Calculated properties

crystal; symmetry; system; theory; remark; result
amorphous indium zinc oxide with an atomic In:Zn ratio of 1:5; -; "O atom (bonded to 2 In and 1 Zn; to 2 In and 2 Zn without the defect; 2.91 Å from the defect) at an O vacancy holding two H (charge +2; as one H on metal and a hydroxyl; the missing O was bonded to 4 Zn; nearest metals Zn at 1.7 Å, Zn at 2.0 Å, Zn at 2.2 Å, Zn at 2.6 Å and In at 3.1 Å)"; HSE06 on r²SCAN geometries; "such values missed their lab check; a learned potential made the glass; includes a lasting rearrangement of the glass"; quadrupole coupling C_Q of ¹⁷O 2.83 MHz
Ru(chd) adsorbed on Ru(10-15) precovered with 11.8 O per nm²; -; 1.35 nm² cell, chd: 1,3-cyclohexadiene; r²SCAN+rVV10//rev-vdW-DF2; "the same calculation in rev-vdW-DF2 missed its lab check on clean surfaces; the layer rearranges into a higher form than its reference, and a lower one may exist; the search may have missed a lower arrangement of the layer; it binds differently on the clean surface"; change in adsorption energy from the clean surface (positive if weaker) 1.50 eV
amorphous Ga-Zn oxide (Ga:Zn = 5:1); -; "Zn atom (neighbours O at 1.93, 1.97, 2.03 and 2.05 Å; nearest metal Ga at 3.04 Å), defect-free, quenched sample 4"; HSE06 ΔSCF on r²SCAN geometries; "not checked against measurements; a learned potential made the glass"; core-level Zn 2p binding-energy shift (relative to its element's mean in the defect-free film) -0.37 eV
formation of [In(C3H7NO2)(OH)(H2O)4]²⁺ from [In(H2O)6]³⁺ and C3H6NO2⁻ in aqueous solution with release of H2O; -; ligand, in any protonation state: L-alaninate; r²SCAN-D4/SMD//B3LYP-D4 with no outer waters; "the same calculation in ωB97M-V/SMD missed its lab check; the method's mean absolute error on like measurements is 10.1 log units"; log10 of the binding constant at 25 °C 19.9
aqueous conversion of [Cr(C2H5O7P2)(OH)(H2O)3]⁻ (octahedral, quartet, ligand bound by 2 phosphoryl O, protonated at alcohol O and phosphoryl O) to [Cr(C2H4O7P2)(H2O)3]⁻ (octahedral, quartet, ligand bound by 1 alcohol O and 2 phosphoryl O, protonated at phosphoryl O); -; "balanced by liquid water; ligand, in any protonation state: 1-hydroxyethane-1,1-diphosphonate"; r²SCAN-D4/SMD//B3LYP-D4 with no outer waters; not checked against measurements; standard Gibbs energy change at 25 °C 7.7 kJ/mol
NiAl; Pm-3m; Cl-O pair (Cl on Ni's site and O off-centre on a vacant Ni site), CsCl type structure, 108-site supercell, 5.19 Å apart, on lattice sites 4.05 Å apart, sharing no host neighbours, O beside 4 Al and 1 Ni; RPBE on rescaled r²SCAN geometries; "not checked against measurements; may include binding to the vacancy beside O; the interaction reaches far, so further shells and periodic images may matter"; binding energy (positive if they attract) 0.041 eV
cubic beryllium telluride BeTe; F-43m, no. 216; in tension along [111], other stresses relaxed; DFT (r2SCAN); -; "shortest Be-Te distance (among the unstrained crystal's neighbours, at the highest stress) 2.46 Å; longest Be-Te distance (among the unstrained crystal's neighbours, at the highest stress) 2.77 Å"
isolated Na atom on bare Ge(100) with tilted surface dimers in p(2×2) order; -; -; transition-state theory on rev-vdW-DF2 with r²SCAN+rVV10's prefactor; "the same calculation in r2SCAN+rVV10 missed its lab check on barriers; it lies within the top layers, so is no ordinary adatom; only a scale, as the barrier is under 3 kT"; "rate per path of hopping in the easiest direction (25 °C) 3.7e+11 s⁻¹; rate per path of hopping in the easiest direction (100 °C) 5.1e+11 s⁻¹; rate per path of hopping in the easiest direction (250 °C) 7.4e+11 s⁻¹; rate per path of hopping in the easiest direction (400 °C) 9.1e+11 s⁻¹"
cubic ordered Mg0.25Zn0.75Se; P-43m, no. 215; Ti dopant on a Mg site (TiMg), an ordered alloy; DFT (r2SCAN); the spin is unsure; "unpaired electrons (charge +2) 0.0; unpaired electrons (charge +1) 1; unpaired electrons (charge 0) 2; local moment on the Ti atom (charge +1, in its PAW sphere) 0.93 μB; local moment on the Ti atom (charge 0, in its PAW sphere) 1.62 μB"
α-cristobalite SiO2(101) surface with 4.9 single silanol groups per nm²; -; "band of the O-H stretch of OH bonded to Si (the lower in wavenumber of 2 such; 2 modes per cell) at the reacting site after the step O-HfCl3* + Me2NNH2 → O-HfCl2(NHNMe2)* + HCl (earlier: HfCl4 binds at O-H and loses Cl as HCl), 1.6 nm² cell"; rev-vdW-DF2; "such values missed their lab check in r2SCAN+rVV10; the product may have lower forms"; harmonic wavenumber (intensity-weighted mean) 3665 cm-1
reactant-side complex (gas-phase protolysis, W(NH2)Br4 + NH3 → W(NH2)2Br3 + HBr); -; doublet; ωB97X-D3(BJ); -; "H-Br distance (bond that the reaction forms) 2.73 Å; H-Br Mayer bond order (bond that the reaction forms) 0.00"
diffusion of the pair of substitutional Si and a vacancy on Ta sites along the (0001) twin boundary in WC-type TaN; -; -; DFT (PBEsol); "not checked against measurements; not relaxed in its magnetic state"; "migration barrier in the easiest direction minus the bulk's 0.06 eV; migration barrier in the easiest direction minus the bulk's, plus the segregation energy -1.04 eV"